Computed values

formula	space group	system	method	formation enthalpy [eV/atom]	observed
IrO3F	P21/c	-	r2SCAN+rVV10	-0.87	-
BiScTe3	R3m, No. 160	-	r2SCAN+rVV10	-0.83	-
Cs12Ba6MnMo11O48	P1, No. 1	-	r2SCAN+U	-2.37	-
Cs2PtI2Cl4	I4/mmm, No. 139	-	r2SCAN+rVV10	-1.35	-
MnNiSi	P-62m, No. 189	-	DFT (r2SCAN)	-0.52	-
Ga3WN5	Pc	no spin	DFT (r2SCAN)	-0.53	-
CsBH4	F-43m, No. 216	-	DFT (r2SCAN)	-0.46	CsBH4 (Fm-3m): formation enthalpy -0.456 eV/atom (298 K)
CsPF6	F-43m, No. 216	-	DFT (r2SCAN)	-3.02	CsPF6 (Fm-3m): formation enthalpy -2379 kJ/mol (298 K)
BBi	R-3m	-	r2SCAN+rVV10	0.15	-
BaInAlSi	I4_1, No. 80	-	DFT (r2SCAN)	-0.39	-
WFeB	Pnma, No. 62	-	DFT (r2SCAN)	-0.31	-
Ta2B	I4/mcm, No. 140	no spin	DFT (r2SCAN)	-0.59	-
Na2Ba5Sr10Si32	P1, No. 1	-	DFT (r2SCAN)	-0.37	-
Fe8Ge	R-3, No. 148	-	r2SCAN+rVV10	-0.06	-
CrNb2O6	P4_2/mnm, No. 136	-	r2SCANh	-2.77	-
Zn7Fe2O10	R3m	-	r2SCANh	-1.68	-
TiCF7	P1	-	r2SCAN+U+rVV10	-2.80	-
Cr2NbO6	Pbcn, No. 60	-	r2SCAN+U	-2.51	-
Zn2PdIrS5	Pm, No. 6	-	r2SCAN+rVV10	-0.63	-
BaBiSnF7	P2_12_12_1, No. 19	-	DFT (r2SCAN)	-3.05	-
CeVO4	C2/m	-	hybrid DFT (HSE06)	-2.99	-
LaMnRhO4	P-1, No. 2	-	r2SCAN+U	-2.31	-
CuFeO2	Pna2_1, No. 33	-	hybrid DFT (HSE06)	-1.18	CuFeO2 (hexagonal): formation enthalpy -1.329 eV/atom (298 K)
K2NaSb	P6_3/mmc, No. 194	-	HSEsol	-0.51	-